Computed values

r²SCAN predicts that SrAg$_{2}$Zn (space group R3m) has a lattice constant a of 4.581 Å, a lattice constant c of 16.09 Å, a density of 6.281 g/cm³ and a mean distance to the nearest neighbour of 2.822 Å.
r²SCAN+D3(BJ) gives berndtite (SnS$_{2}$) (space group P$\bar{3}$m1) a lattice constant a of 3.659 Å, a lattice constant c of 5.955 Å, a density of 4.397 g/cm³, a mean distance to the nearest neighbour of 2.569 Å and a mean distance from Sn to its 6 nearest neighbours of 2.569 Å. In experiments on it, a = 3.646, c = 5.88 Å (CdI2 type) and the density is 4.5 g/cm³ (hexagonal).
r²SCAN predicts that BaSrMgB2S6 (space group Cm) (+2% biaxial strain in the (100) plane) has a lattice constant a of 11.27 Å, a lattice constant b of 6.532 Å, a lattice constant c of 7.729 Å, a density of 3.105 g/cm³, a mean distance to the nearest neighbour of 2.128 Å and a shortest distance from B to its first shell of neighbours of 1.799 Å.
HSE06+D3 gives Al$_{2}$Te$_{2}$BrI (space group Cm) a lattice constant a of 15.68 Å, a lattice constant b of 4.111 Å, a lattice constant c of 7.460 Å, a density of 3.899 g/cm³, a mean distance to the nearest neighbour of 2.467 Å and a β of the conventional cell of 113.9 °.
r²SCAN predicts that SrAl$_{2}$O$_{4}$ (space group Pnma) (at 2.5 GPa) has a lattice constant a of 9.184 Å, a lattice constant b of 2.896 Å, a lattice constant c of 10.55 Å, a density of 4.866 g/cm³, a mean distance to the nearest neighbour of 1.992 Å and a shortest distance from Sr to its first shell of neighbours of 2.420 Å.
HSE predicts that Ba$_{3}$In$_{2}$As$_{3}$P (space group C2) (at 2 GPa) has a lattice constant a of 14.15 Å, a lattice constant b of 10.97 Å, a lattice constant c of 7.073 Å, a density of 5.430 g/cm³, a mean distance to the nearest neighbour of 2.792 Å and a shortest distance from In to its first shell of neighbours of 2.559 Å.
r²SCAN gives CuBiIn4 (space group P4/mmm) a lattice constant a of 4.498 Å, a lattice constant c of 7.812 Å, a density of 7.689 g/cm³, a mean distance to the nearest neighbour of 2.831 Å and a mean distance from Cu to its 8 nearest neighbours of 2.751 Å.
r²SCAN gives Sc$_{2}$RuNi (space group P4/mmm) (at 5 GPa) a lattice constant a of 3.165 Å, a lattice constant c of 6.152 Å, a density of 6.729 g/cm³, a mean distance to the nearest neighbour of 2.714 Å, a shortest distance from Ni to its first shell of neighbours of 2.718 Å and a longest distance from Ni to its first shell of neighbours of 2.718 Å.
r²SCAN predicts that Pb$_{3}$Sn$_{2}$S$_{3}$Se$_{2}$ (space group R3m) (at 1 GPa) has a lattice constant a of 4.212 Å, a lattice constant c of 51.58 Å, a density of 6.997 g/cm³, a mean distance to the nearest neighbour of 2.947 Å, a shortest distance from Se to its first shell of neighbours of 2.996 Å and a longest distance from Se to its first shell of neighbours of 3.043 Å.
r²SCAN+D3(BJ) gives YBiO$_{2}$I$_{2}$ (space group P4mm) a lattice constant a of 3.955 Å, a lattice constant c of 9.258 Å, a density of 6.694 g/cm³ and a mean distance to the nearest neighbour of 2.636 Å.
r²SCAN gives AlBP$_{2}$ (space group R3m) (at 3 GPa) a lattice constant a of 3.491 Å, a lattice constant c of 17.72 Å, a density of 2.657 g/cm³, a mean distance to the nearest neighbour of 2.068 Å, a shortest distance from B to its first shell of neighbours of 1.960 Å and a longest distance from B to its first shell of neighbours of 2.105 Å.
r²SCAN predicts that MgZnO2 (space group Pmmn) has a lattice constant a of 3.003 Å, a lattice constant b of 4.232 Å, a lattice constant c of 5.988 Å, a density of 5.310 g/cm³, a mean distance to the nearest neighbour of 2.100 Å and a shortest distance from Zn to its first shell of neighbours of 2.116 Å.